Within N12-SX, the (110) surface of YbB6 (Pm-3m) (8.7 Å film) is found to have a work function of 5.01 eV. When YbB6 (Pm-3m) is measured, the work function is 3.13 eV (thermionic emission). Within HSE06 hybrid DFT, I substituting for Te (site 3 of 6) in a sheet of SnSb3Te6 (1 in 12) (remark: doubtful) is found to have a work function of 5.06 eV. Within r2SCAN meta-GGA, a (11-20) slab of Ag-Cu compound Ag5Cu3 (R3m, no. 160) (4.2 Å film) is found to have a work function of 4.23 eV. Within DFT (PBEsol), a thin (110)-oriented layer of Hf-Zr-Ag compound HfZr2Ag (about 9 Å thick, with Ti for the outermost Zr) is found to have a work function of 3.84 eV.